* Si(100)-(2×1) with one NH2 and one H coadsorbed on each dimer in a non-alternating arrangement along the row, Al atom (bonded to 3 C, and to N of the surface) of intact adsorbed AlEt3, coverage = 0.85/nm2: r²SCAN ΔSCF on r²SCAN+rVV10 geometries (remark: not checked against measurements) ΔEB(Al 2p3/2) vs. gas-phase Al(C2H5)3 (Al bonded to 3 C) -2.86 eV, initial-state part of the Al 2p3/2 shift (relative to Al bonded to 3 C in gaseous AlEt3) -1.42 eV, final-state (screening) part of the Al 2p3/2 shift (relative to Al bonded to 3 C in gaseous AlEt3) -1.44 eV
* Ni2Al3 (space group P-3m1), rhenium impurity atoms dissolved, element-rich limits at μi = μi(pure element) or where a vacancy formation energy reaches zero, other compounds neglected: PBEsol on r²SCAN geometries (remark: the same calculation in r2SCAN missed its lab check) Ni-rich equilibrium activation enthalpy of diffusion via V_Ni, with its most stable site as the zero of energy 5.11 eV, equilibrium activation energy Q for diffusion via Ni vacancies in the Al-rich limit, measured from its lowest-energy site 2.66 eV
* amorphous Ga-Zn oxide (Ga:Zn = 1:5), O atom (neighbours Ga at 1.81 Å (which has 4 O), Zn at 1.95 Å (4 O), Zn at 1.95 Å (4 O); 3.18 Å from the defect) at an O vacancy holding one H (charge +1; as H on metal; the missing O was bonded to 1 Ga and 3 Zn; nearest metals Zn at 1.7 Å, Zn at 2.1 Å, Zn at 2.2 Å, Ga at 3.0 Å and Zn at 3.4 Å): LAK ΔSCF on r²SCAN geometries (remark: not checked against measurements; a learned potential made the glass; without the cell's charged background, about 0.2 eV higher per unit of positive charge) O 1s core-level binding energy shift relative to the O average in the defect-free film -0.33 eV
* hydroxylated α-cristobalite SiO2(101) (single silanols, 4.9 OH/nm²), reaction O-Al(OMe)2* + H2O → O-Al(OH)(OMe)* + MeOH (co-reactant's ligand exchange; following O-H* + Al(OMe)3 → O-Al(OMe)2* + MeOH; the grafted Al is bonded to one O and one OH of the surface), 1.63 nm² surface cell: HSE06-D3(BJ)//r²SCAN+rVV10 with a CCSD(T) cluster correction (remark: not checked against measurements) initial-state adsorption energy ΔE_ads (negative if energetically favourable) -0.90 eV, net energy change from isolated reactants to isolated products 1.14 eV, E(adsorbed products before desorption) − E(separated reactants) -0.69 eV, energy required to desorb the gaseous product 1.82 eV
* the gas-phase dissociative electron attachment e⁻ + SeMePh → SePh⁻ + CH3: CCSD(T)//ωB97X-D3(BJ) (remark: not checked against measurements) 0 K thermochemical threshold energy 0.26 eV
* non-polar orthorhombic (Pbcn) HfO2 with Pr on 6.25% of the cation sites and compensating vacancies on 1.56% of the O sites, stress-free, one quasi-random Hf30Pr2O63 cell: HSE06 on r²SCAN+rVV10 geometries (remark: not checked against measurements; 4f levels left out) HOMO offset relative to the polar orthorhombic Pca2_1 phase, with levels aligned at the anions -0.24 eV, conduction band minimum relative to that of the polar Pca21 phase (aligned at the anions) -0.29 eV
* amorphous InGaZn4O7 capped with amorphous Al2O3, Zn atom (bonded to 3 O at 2.03 to 2.10 Å and 1 C at 2.05 Å; bonded to the added C; 1.1 Å into the amorphous InGaZn4O7 from the interface) at C on O's site with added H (charge -1; 1.6 Å into the amorphous InGaZn4O7 from the interface) in a stack: HSE06 hybrid DFT (remark: one small model of the interface) ground-state intrinsic atomic orbital (IAO) charge on the zinc atom 1.47 e
* ferroelectric orthorhombic HfO2, complex of a hydrogen interstitial and an yttrium dopant on a hafnium site, charge state 0, C1 symmetry: r2SCAN meta-GGA hydrogen–oxygen bond distance in the defect center 0.972 angstrom, H···A distance (A = nearest acceptor faced by the defect H, here O) 1.952 angstrom, net spin magnetic moment 0 μ_B
* TiN (space group Fm-3m), decohesion at a (100) layer of oxygen atoms substituting for nitrogen, areal density of O 2.79 per nm² (1 every 4 planar primitive cells), neutral cell, cut across a 2.12 Å interlayer gap, mixed Ti/N termination on each face: r2SCAN meta-GGA cohesive stress at a rigid separation of 0.25 Å 28.7 GPa, cohesive stress at a rigid separation of 0.38 Å 30.9 GPa, cohesive stress at a rigid separation of 0.45 Å 30.5 GPa, cohesive stress at a rigid separation of 0.65 Å 26.2 GPa, cohesive stress at a rigid separation of 0.9 Å 18.8 GPa, cohesive stress at a rigid separation of 1.4 Å 7.62 GPa
* ZrSi2 (space group Cmcm), vacancy-mediated potassium diffusion, substitutional on the Si site, bound to V_Si, lattice parameters c < a < b: PBEsol on r²SCAN geometries (remark: the same calculation in r2SCAN missed its lab check) activation energy of diffusion at a fixed vacancy concentration 0.77 eV
* sapphire (Al2O3), complex of a hydrogen interstitial and a magnesium dopant on an aluminum site, spin magnetic moments of 1 and 0 μB in charge states -1 and -2, respectively, metastable in charge state -1: HSE06 hybrid DFT (remark: one charge is never the lowest (negative U); the pair isn't bound at some charges; such barriers missed their lab check, and real ones can be far lower) classical activation energy for electron capture at charge -1, from the CC diagram 0.02 eV, Marcus electron-capture barrier, q = -1 0.01 eV, Marcus activation energy for hole capture by the defect in charge state -2 0.79 eV
* a bilayer of ZrSSe (Se-Zr-S from the bottom) on SnS2 in AbC BaC stacking, sites lettered from the bottom, anions in capitals, strained to a common lattice: r²SCAN+rVV10 (remark: not checked against measurements) calculated energy gap 0.90 eV